Calculated properties

| compound | space group | system | functional | remark | result |
|---|---|---|---|---|---|
| Fe$_3$Ir$_4$V | I4/mmm | - | PET-OMat-S (machine-learned potential) | not the ground state; doubtful: it relaxed to a cell whose proportions differ from the given one's by over 8%; without LO-TO splitting | highest Γ-point phonon frequency 284 cm-1 |
| SiSn | P3m1 | - | GFN1-xTB (tight binding) | - | volume per atom 27.4 A^3/atom |
| Nb$_2$PbTi | P4$_2$/mmc | - | PBEsol+SOC | - | DOS within ~0.2 eV of E$_F$ 1.596 states/eV per atom; maximum site-projected spin moment 0.147 μ_B; largest orbital moment magnitude on any atom 0.006 μ_B |
| CoRh$_3$Ru$_4$ | Pm | - | r2SCAN | - | DOS within ~0.2 eV of E$_F$ 0.969 states/eV per atom; spin polarization around the Fermi energy 6.34 %; maximum site-projected spin moment 1.983 μ_B |
| Ag$_3$AuLa$_2$ | Pmm2 | - | r2SCAN | - | DOS within ~0.2 eV of E$_F$ 0.783 states/eV per atom |
| In5GaP4Sb2 | Pm | - | PBEsol | - | E$_{form}$ -0.14 eV per atom |
| In$_2$Rh | Fm$\bar{3}$m | - | HSE06 | - | volume per atom 21.0 A^3/atom |
| Al$_2$SSe$_2$ | P$\bar{3}$m1 | - | HSE03 | - | calculated min. direct gap 1.867 eV |
| Al$_4$Cu$_3$Pt | Im$\bar{3}$m | - | LDA | - | volume per atom 12.9 A^3/atom |
| CuMgRhZn | Pmmm | - | SevenNet-l3i5 (machine-learned potential) | - | B$_0$ 119 GPa |
| CoPd4 | I4/m | spins ferromagnetic | PBEsol | - | lattice parameter along the a axis 6.039 angstrom; lattice parameter c 3.806 angstrom; mass per unit volume 11.59 g/cm^3; avg. NN distance r$_{NN}$ 2.673 angstrom |
| BBe$_2$HO$_3$ | R$\bar{3}$c | +3% biaxial strain in the (0001) plane | mTASK | - | average electron effective mass 3.05 mₑ |